Task: estimate the GGA-PBE result for the (100) surface of Ag2ZnSiSe4 (space group I-4) (9.0 Å film).
Answer: ionization potential 5.63 eV

Q: What does GGA-PBE give for the (100) surface of LaTaO4 (space group I-4m2) (4.0 Å film)?
A: The ionization potential is 6.49 eV.

Q: What does DFT-LDA give for a free-standing 2D crystal of 1T-HfS2 (space group P-3m1, trigonal) (1 layer)?
A: The ionization potential is 6.40 eV.

Task: estimate the PBE+D2 result for a sheet of Sb2Se2Te (space group R3m) (3 layers) (remark: doubtful).
Answer: ionization potential 5.39 eV

Task: estimate the PBE+D3 result for the CsGaS2-mC16(001) surface (8.3 Å film).
Answer: ionization potential 5.24 eV

Q: What does GGA-PBEsol give for the M'-YTaO4(010) surface (16.6 Å film)?
A: The ionization potential is 7.58 eV.

Task: estimate the HSE result for the monoclinic Y2O3(100) surface (18.2 Å film).
Answer: ionization potential 6.09 eV

Q: What does BLYP give for the ScAlN2(11-20) surface (space group R-3m, rhombohedral) (6.1 Å film)?
A: The ionization potential is 3.42 eV.

Q: What does DFT-LDA give for the AgGaO2(11-20) surface (space group P3m1, trigonal) (9.3 Å film) (remark: doubtful: the cells may differ in a second way, such as a distortion that only some of them made, so their differences needn't come from the stated change)?
A: The ionization potential is 6.44 eV.

Task: estimate the PBE0@PBE result for the BiS2(001) surface (space group C2/m, monoclinic) (22.0 Å film).
Answer: ionization potential 5.84 eV

Q: What does GGA-PBE give for the Pb4S2SeTe(100) surface (space group C2/m, monoclinic) (7.0 Å film)?
A: The ionization potential is 5.19 eV.

Q: What does GGA-PBEsol give for the AlBN2(11-20) surface (space group P3m1, trigonal) (4.3 Å film)?
A: The ionization potential is 4.98 eV.

Task: estimate the PBE+D3(BJ) result for a free-standing 2D crystal of PbMnCl2I2 (space group P2/m, monoclinic) (2 layers).
Answer: ionization potential 5.92 eV

Task: estimate the AM05 result for the (100) surface of SnSi3 (space group C2/m) (6.6 Å film, hydrogen-capped).
Answer: ionization potential 4.63 eV

Task: estimate the DFT-LDA result for the MgZnO2(11-20) surface (space group R-3m, rhombohedral) (7.6 Å film).
Answer: ionization potential 4.85 eV

Task: estimate the r²SCAN result for the vacancy-ordered double perovskite K2PtBr6(111) surface (17.3 Å film).
Answer: ionization potential 6.52 eV

Task: estimate the GGA-PBEsol result for the InGaSbBi(11-20) surface (space group R3m, rhombohedral) (9.1 Å film).
Answer: ionization potential 4.36 eV

Q: What does r²SCAN give for the rock-salt NaBr(001) surface (11.9 Å film)?
A: The ionization potential is 6.70 eV.

Task: estimate the MS2 result for the (100) surface of In2Al3As5 (space group Imm2) (6.2 Å film).
Answer: ionization potential 5.37 eV

Q: What does optB88-vdW give for the ZrTiO4(100) surface (space group Pmn21, orthorhombic) (7.8 Å film)?
A: The ionization potential is 7.58 eV.

Task: estimate the revTPSS result for a sheet of SnBiSbS4 (remark: doubtful).
Answer: ionization potential 5.77 eV

Q: What does PBE0@PBE give for a sheet of Pb4TeSe3?
A: The ionization potential is 4.91 eV.

Task: estimate the GGA-PBE result for the Ga5As2Sb3(11-20) surface (space group R3m, rhombohedral) (6.4 Å film).
Answer: ionization potential 4.76 eV

Q: What does HSE give for the (100) surface of Al2O3 (space group Pbcn) (14.2 Å film)?
A: The ionization potential is 7.23 eV.